compound	space group	case	method	remark	result	expt.
KO3Cl phase II	R3m	-	r2SCAN+D3(BJ)-ATM	-	static εr 5.3	KO3Cl (P21/m): static permittivity = 5.1 (293 K)
ZnSiN2	R3m	(11-20) surface, thickness t = 9.2 Å	PET-OMat-S (machine-learned potential)	-	surface energy σ 1.01 J m⁻²	-
Al7P3As4	C2	Mg_Al center (site 2 of 4), on 1 of 14 sublattice sites	PET-OMat-S (machine-learned potential)	-	ΔE_sub 0.70 eV	-
Al6As4PSb	Cm	-	GGA-PBE	-	lattice parameter along the a axis 21.20 angstrom; cell parameter along the b axis 4.084 angstrom; c 7.084 angstrom	-
CaHBr	P4/nmm	sheet, 1 layer	r2SCAN+D4	-	conduction band minimum below the vacuum level 2.41 eV	-
Se7S	I4/mmm	-	GGA-PBEsol	-	theoretical energy band gap 0.00 eV	-
MgO (magnesium oxide)	Fm-3m	(110) surface, thickness t = 7.5 Å	GGA-PBE	-	conduction band minimum below the vacuum level 2.77 eV	MgO (Fm-3m): electron affinity = 1 eV
1T-SnSe2	-	-	HSE06@PBE	-	theoretical energy band gap 0.92 eV	band gap = 1.0 eV (CdI2 type (C6), indirect)
In5Ga3Al2Sb10 (indium gallium aluminum antimonide)	Pm	-	r²SCAN	-	energy relative to the composition-weighted average of Ga4AlSb5 and In4AlSb5 in their Cm forms 9.651 meV per atom	-
Ru-Co-Ni compound RuCoNi	P3m1	(11-20) surface, thickness t = 6.4 Å	r²SCAN	doubtful: it includes the strain energy of another functional's geometry	surface energy σ 2.43 J m⁻²	-
Ti2N2O	Cc	-	GGA-PBE	-	E_f -1.83 eV atom⁻¹	-
Al2PSb	P-4m2	Sn substituting for Sb, 1 in 8	GGA-PBE	-	lattice parameter along the a axis 4.110 angstrom; c 5.957 angstrom; mean distance between the dopant and its 4 nearest neighbours 2.636 angstrom; relative variation of the volume per atom 0.070 %	-
IrSbTe	Pca21	-	GGA-PBE	doubtful: it includes the strain energy of another functional's geometry	E_f -0.25 eV atom⁻¹	-
ZrMoIr2Si2 (zirconium molybdenum iridium silicide)	Pmc21	(010) surface, thickness t = 14.5 Å	r2SCAN+rVV10	doubtful: it includes the strain energy of another functional's geometry	surface energy σ 2.95 J m⁻²	-
Ge3Si3N8	Pm	Bi substituting for Ge (site 3 of 3), 1 in 6	PET-OMat-S (machine-learned potential)	-	ΔE_sub 5.47 eV	-
KBiS2 (potassium bismuth sulfide)	-	film, in (11-20) orientation,, with a thickness of about 10 Å	GGA-PBEsol	-	lattice parameter along the a axis 7.078 angstrom; cell parameter along the b axis 7.700 angstrom; mean nearest-neighbour distance 2.802 angstrom; height difference Δz between the highest and lowest atoms 8.609 angstrom	-
ordered Sn0.5Si0.5C	P3m1	neutral V_Si center (site 1 of 3), calculated in a cell of 36 atoms	PBEsol+D3(BJ)	doubtful: the moment doesn't fit the electron count, so bands are partly filled on this k-mesh	net magnetic moment of the simulation cell (spin only) 1.586 Bohr magnetons; largest on-site spin moment 0.699 Bohr magnetons	-
V-Mn-Fe compound V2MnFe	P4/mmm	(110) surface, thickness t = 8.0 Å	r²SCAN	doubtful	surface energy σ 3.98 J m⁻²	-
ordered Sn0.1Si0.4Ge0.5	Cm	-	r²SCAN	-	lattice parameter along the a axis 13.24 angstrom; cell parameter along the b axis 3.997 angstrom; c 9.792 angstrom	-
Ti-Mo-Ir compound Ti5MoIr6	Pm	neutral H_i center, vs. pure elements, 24 atoms/cell	GGA-PBEsol	-	E_form -0.15 eV	-
MoSe2	P21/m	sheet, 1 layer	MACE-MPA-0+D3(BJ) (machine-learned potential)	-	cleaving energy 0.49 J m⁻²	-
rocksalt VC	-	neutral Vac_V center, supercell of 32 atoms, under vanadium-rich conditions	GGA-PBEsol	-	E_form 5.07 eV	-
In2Al5Ga3Sb10 (indium aluminum gallium antimonide)	Pm	-	LDA	-	energy relative to the composition-weighted average of InGa4Sb5 and InAl4Sb5 in their R3m forms 2.359 meV per atom	-
La2YScO6 (lanthanum yttrium scandium oxide)	Cm	(010) surface, thickness t = 3.7 Å	optB88-vdW	-	conduction band minimum below the vacuum level 1.07 eV	-